First-principles data

| compound | space group | system | theory | remark | result |
|---|---|---|---|---|---|
| hexagonal Al2Sc(10-10) slab | P63/mmc | 13.8 Å thick film | DFT (PBEsol) | - | density of states N(E) averaged over approximately E_F ± 0.2 eV 0.717 states/eV per atom |
| rhombohedral ordered W1.5Mo1.5Al(10-10) slab | R32 | 4.0 Å thick film | hybrid DFT (HSE06) | - | density of states N(E) averaged over approximately E_F ± 0.2 eV 0.478 states/eV per atom |
| orthorhombic CrIr | Pmma | - | DFT (PBEsol) | - | density of states N(E) averaged over approximately E_F ± 0.2 eV 0.842 states/eV per atom |
| hexagonal ordered YAs0.5Sb0.5 | P63/mmc | - | DFT (r2SCAN) | - | density of states N(E) averaged over approximately E_F ± 0.2 eV 0.136 states/eV per atom |
| PtPd4Bi | - | (010) film, about 8 Å thick (on the ordered crystal's own axes), with Au for the outermost Pd | WC | - | density of states N(E) averaged over approximately E_F ± 0.2 eV 0.589 states/eV per atom |
| iridium monoboride | - | (100) thin film, ≈8-Å-thick layer | TM | doubtful | density of states N(E) averaged over approximately E_F ± 0.2 eV 0.489 states/eV per atom |
| tetragonal Al5CuRh4(110) slab | P4/mmm | 8.4 Å thick film | DFT (r2SCAN) | - | density of states N(E) averaged over approximately E_F ± 0.2 eV 0.415 states/eV per atom |
| rhombohedral CoFe2Ni2(10-11) slab | R-3m | 4.3 Å thick film | DFT (PBEsol) | - | density of states N(E) averaged over approximately E_F ± 0.2 eV 1.206 states/eV per atom; spin polarization near E_F -62.36 %; maximum site-projected spin moment 2.817 μB |
| rhombohedral F6InZn(11-20) slab | R-3 | 13.2 Å thick film | DFT (r2SCAN) | - | density of states N(E) averaged over approximately E_F ± 0.2 eV 0.803 states/eV per atom |
| rhombohedral C3HfMoTa2(11-20) slab | R3m | 7.8 Å thick film | DFT (r2SCAN) | - | density of states N(E) averaged over approximately E_F ± 0.2 eV 0.548 states/eV per atom |
| tetragonal Au2NSr4(100) slab | I4/mmm | 10.1 Å thick film | rev-vdW-DF2 | doubtful | density of states N(E) averaged over approximately E_F ± 0.2 eV 0.477 states/eV per atom |
| PdPtGe | P63mc | (10-10) surface, 3.5 Å film | r2SCAN+SOC | - | density of states N(E) averaged over approximately E_F ± 0.2 eV 0.367 states/eV per atom |
| rhombohedral ordered ScP0.5As0.5(11-20) slab | R-3m | 9.4 Å thick film | SCAN+rVV10 | - | density of states N(E) averaged over approximately E_F ± 0.2 eV 0.293 states/eV per atom |
| tetragonal Ag3La4Sn(100) slab | I4/mmm | 8.1 Å thick film | hybrid DFT (HSE06) | - | density of states N(E) averaged over approximately E_F ± 0.2 eV 0.756 states/eV per atom |
| tetragonal Fe5MnNi4(110) slab | P4mm | 5.2 Å thick film | hybrid DFT (HSE06) | doubtful: the run may have ended in a false, metastable or unconverged electronic or spin state | density of states N(E) averaged over approximately E_F ± 0.2 eV 0.233 states/eV per atom; spin polarization near E_F -24.27 % |
| tetragonal MnPt2Sc(100) slab | I4/mmm | 8.2 Å thick film | vdW-DF | - | density of states N(E) averaged over approximately E_F ± 0.2 eV 0.680 states/eV per atom; spin polarization near E_F -13.01 %; maximum site-projected spin moment 4.375 μB |
| Ta8Ru | I4/mmm | - | MS-B86bl | - | density of states N(E) averaged over approximately E_F ± 0.2 eV 0.988 states/eV per atom |
| OZr3 | - | (10-10) thin film, ≈8-Å-thick layer | DFT (r2SCAN) | - | density of states N(E) averaged over approximately E_F ± 0.2 eV 0.623 states/eV per atom |
| BaEu2NiO5 | Immm | (100) surface, 7.5 Å film | DFT (r2SCAN) | - | density of states N(E) averaged over approximately E_F ± 0.2 eV 0.537 states/eV per atom; spin polarization near E_F 100 %; maximum site-projected spin moment 6.274 μB |
| monoclinic molybdenum diarsenide | C2/m | - | TASK | - | density of states N(E) averaged over approximately E_F ± 0.2 eV 0.303 states/eV per atom |
| thulium | - | (001) thin film, about 8 Å thick, with zirconium in place of the outermost thulium | DFT (r2SCAN) | doubtful | density of states N(E) averaged over approximately E_F ± 0.2 eV 2.808 states/eV per atom; spin polarization near E_F -53.15 % |
| monoclinic AuFePd3(001) slab | C2/c | 9.0 Å thick film | DFT (r2SCAN) | - | density of states N(E) averaged over approximately E_F ± 0.2 eV 0.613 states/eV per atom; spin polarization near E_F -56.36 %; maximum site-projected spin moment 3.606 μB |
| Mg2Pd3Sb | - | (11-20) thin film, ~9 Å thick, indexed on the ordered crystal's axes, outermost Mg replaced by Li | hybrid DFT (HSE06) | - | density of states N(E) averaged over approximately E_F ± 0.2 eV 0.266 states/eV per atom |
| tetragonal Cu8Pd(100) slab | I4/mmm | 11.5 Å thick film | DFT (PBEsol) | doubtful | density of states N(E) averaged over approximately E_F ± 0.2 eV 0.341 states/eV per atom |
| monoclinic Au2Ge2Sr3(001) slab | C2/m | 14.5 Å thick film | DFT (r2SCAN) | - | density of states N(E) averaged over approximately E_F ± 0.2 eV 0.784 states/eV per atom |
| tetragonal Fe4MnV5(110) slab | P4/mmm | 8.0 Å thick film | DFT (PBEsol) | - | density of states N(E) averaged over approximately E_F ± 0.2 eV 0.912 states/eV per atom; maximum site-projected spin moment 0.000 μB |
| monoclinic Cu3NiPt2(110) slab | C2/m | 10.1 Å thick film | r2SCAN+rVV10 | - | density of states N(E) averaged over approximately E_F ± 0.2 eV 0.751 states/eV per atom |
| Hf2Al | I4/mcm | (100) surface, 6.8 Å film | hybrid DFT (HSE06) | - | density of states N(E) averaged over approximately E_F ± 0.2 eV 0.495 states/eV per atom |
| BiCaCu | - | (110) thin film, ≈9-Å-thick layer | MS0 | - | density of states N(E) averaged over approximately E_F ± 0.2 eV 0.099 states/eV per atom |
| orthorhombic Cu5MgSc6(010) slab | Cmmm | 20.8 Å thick film | DFT (r2SCAN) | - | density of states N(E) averaged over approximately E_F ± 0.2 eV 0.710 states/eV per atom |
| La3Co2Ga3 | C2/m | (010) surface, 8.7 Å film | hybrid DFT (HSE06) | - | density of states N(E) averaged over approximately E_F ± 0.2 eV 0.525 states/eV per atom |
| PtSiY2 | - | (001) thin film, ~7 Å thick, indexed on the ordered crystal's axes, outermost Y replaced by Sc | hybrid DFT (HSE06) | - | density of states N(E) averaged over approximately E_F ± 0.2 eV 0.237 states/eV per atom |